## CoNi3 (space group I4/mmm)
HSE06 results
DOS within ~0.2 eV of E_F: 0.418 states/eV per atom
electron spin polarization in an energy window around E_F: -49.71 %
maximum site-projected spin moment: 2.275 μB
measured: CoNi3 (Fm-3m): ordered moment 1.9 μB (for Co, neutron diffraction)

## SrB2MnO6 (space group R-3), spins 120° spiral
HSE06 results
total magnetic moment per atom: 0.00 Bohr magnetons per atom

## ordered W0.25Mo0.75Se2 (space group P-6m2), (0001) biaxial strain, ε_∥ = -3%, ε_⊥ = 0
HSE06+D3 results
effective mass of electrons: 0.42 mₑ

## Hg3Zn3Se5Te (space group P3m1)
SevenNet-l3i5 (machine-learned potential) results
compression modulus: 45 GPa

## Y4AuAl3 (space group Pmm2)
LAK results
calculated band gap: 0.00 eV

## BiIn2ScTe6 (space group Cm)
r2SCAN+D3(BJ) results
E_f: -0.58 eV atom⁻¹

## Sc2Si4O11 (space group P-1)
DD-RSH-CAM results
calculated band gap: 8.61 eV

## ordered Na2CuP0.5Sb0.5 (space group Amm2)
TASK results
calculated direct band gap: 1.437 eV

## Co2FeSi (space group Pm-3m)
PBEsol+DMFT results
maximum dynamically screened moment of a d shell in the paramagnetic state: 2.515 μB
maximum instantaneous local moment of a d shell: 2.742 μB

## GaAlNSb (space group Pmc21)
N12-SX results
calculated band gap: 0.00 eV

## Sn2Si4GeC (space group Pm), under +3.38% shear between [001] and [010]
HSE06 results
DOS within ~0.2 eV of E_F: 0.034 states/eV per atom

## InHf5N4 (space group C2/m)
PBEsol results
mean atomic volume: 13.9 Å³ per atom

## BiY2FeO6 (space group R3)
r²SCAN results
remark: not the ground state
total magnetic moment per atom: 0.50 Bohr magnetons per atom

## Sn3S2Se4 (space group P3m1)
rev-vdW-DF2 results
hole conductivity effective mass (directional harmonic mean): 0.634 mₑ

## Ta5Cr3 (space group P4/mmm)
PBEsol results
lowest optical phonon frequency at Γ (imaginary shown as negative): 30.63 cm^-1

## In3N2As (space group I-4m2)
MACE-MPA-0 (machine-learned potential) results
remark: without LO-TO splitting
highest Γ-point phonon frequency: 445 cm^-1

## CaLa2Zn6 (space group P6/mmm), -1.5% [0001] uniaxial strain
PBEsol results
DOS within ~0.2 eV of E_F: 0.765 states/eV per atom

## N (elemental nitrogen) (space group C2/m), at p = 0.5 GPa
HSE06+D3 results
mean atomic volume: 19.5 Å³ per atom

## CdGeCl6 (space group R-3), constrained to the CdSnCl6 lattice
r²SCAN results
effective mass of electrons: 0.53 mₑ

## Li2TaNbO6 (space group R3)
MACE-MPA-0 (machine-learned potential) results
E_f: -2.76 eV atom⁻¹

## AuInSn (space group P4mm), at p = 4 GPa
r²SCAN results
remark: doubtful: the k-mesh, or the interpolation on it, may be too coarse
cell parameter a: 3.262 Å
c lattice constant: 12.35 Å

## IrSF (space group P3m1)
rev-vdW-DF2 results
hole conductivity effective mass (directional harmonic mean): 0.951 mₑ
polycrystalline shear modulus in the Voigt-Reuss-Hill approximation: 34.75 GPa
Young's modulus (Voigt–Reuss–Hill average): 87.11 GPa
elastic tensor component C11: 197.3 GPa
elastic tensor component C12: 60.57 GPa

## AgCu2S2O10 (space group C2/m), at 7.5 GPa
r²SCAN results
remark: doubtful: a label or description may not fit the structure that was computed
cell parameter a: 7.450 Å
lattice parameter b: 6.271 Å
c lattice constant: 7.556 Å
density: 4.755 g/cm³
⟨d_NN⟩: 1.559 Å
shortest Ag–X distance (X in the first shell): 2.175 Å

## V2MoGe2 (space group P4/mbm), -1% (110) biaxial strain
HSE06 results
mean atomic volume: 14.0 Å³ per atom

## Li2LuMnSe4 (space group P2/m)
PBEsol+DMFT results
maximum dynamically screened moment of a d shell in the paramagnetic state: 4.062 μB
maximum instantaneous local moment of a d shell: 4.170 μB

## TiCoAl (space group P-62m)
r²SCAN results
DOS within ~0.2 eV of E_F: 0.527 states/eV per atom
electron spin polarization in an energy window around E_F: 5.74 %
maximum site-projected spin moment: 0.533 μB

## AgNi2AlTe4 (space group I-42m)
LDA results
mean atomic volume: 25.5 Å³ per atom

## Ca2HfGeO6 (space group I4/m)
PBEsol results
mean atomic volume: 11.6 Å³ per atom

## InFeGaF6 (space group C2), all spins aligned parallel
HISS results
total magnetic moment per atom: 0.44 Bohr magnetons per atom

## LiYRhSb (space group F-43m)
HSE06 results
calculated band gap: 1.03 eV

## YCr2AlO6 (space group R3), R3 configuration, 50% heteroatomic pairs
PET-OMat-S+D3(BJ) (machine-learned potential) results
remark: not the ground state
mean atomic volume: 10.5 Å³ per atom

## Ni6Ag2SnPb11 (space group Pm)
LDA results
DOS within ~0.4 eV of E_F: 0.521 states/eV per atom